Computed values

[PBEsol ΔSCF on r2SCAN+rVV10 geometries] bare monoclinic ZrO2(-111), Ru atom (bonded to 10 C) of intact adsorbed Ru(EtCp)2, coverage 0.75 per nm² (remark: its lab check passed, but had no case like this; its calibration, in a metal, may not carry over; less sure for a transition metal in a compound): ruthenium 3d5/2 ionisation energy referred to the adsorbate-free surface's vacuum level after calibration against a single measured line = 285.47 eV
[a mean-field microkinetic model on rev-vdW-DF2 (worse than guessing on published processes)] Co(acac)3/Si2Cl6/H2 thermal ALD process for CoSi on CoSi(100) with mixed Co/Si termination, doses: 10 Pa for 2 s then 100 Pa for 10 s then 100 Pa for 10 s, with 5 s purges, acac: acetylacetonate (remark: this model missed its lab check; the model has no sink for the precursor's carbon, so any that stays limits growth; some by-products' volatility is assumed; no growth of CoSi, with solid SiC favoured; that may be false, as this functional puts deposition too far uphill; not yet steady): net number of Co atoms deposited per unit area per cycle at 200 °C = 0.00 atoms/nm², net number of Si atoms deposited per unit area per cycle at 200 °C = 0.015 atoms/nm²
[HSE06] an As vacancy near the interface of Al2O3 on cation-terminated In0.5Ga0.5As(001), 7.9 Å into the In0.5Ga0.5As from interface 2, the lower cation-terminated (001) face of In0.5Ga0.5As against Al2O3, at a site bonded to 2 Ga + 2 In (remark: one site in one model; one charge is only metastable; the defect moves or rebonds away from this site; includes a wider rearrangement of the stack; not converged with the cell's size; this method missed its lab check): thermodynamic charge-state transition energy (-2/-3) from the valence band top of In0.5Ga0.5As = 0.98 eV, energy from the -2/-3 defect transition level up to the In0.5Ga0.5As CBM = -0.46 eV, (-2/-3) charge transition level above the a-Al2O3 VBM = 2.87 eV, thermodynamic transition level (-2/-3), energy below the conduction band minimum of amorphous Al2O3 = 2.57 eV
[r2SCAN-D4//ωB97X-D3(BJ)] the gas-phase dissociative ionization e⁻ + Ti(vinyl)Cl3 → TiCl3⁺ + C2H3 + 2 e⁻ (remark: not checked against measurements): 0 K thermochemical limit for the reaction = 11.29 eV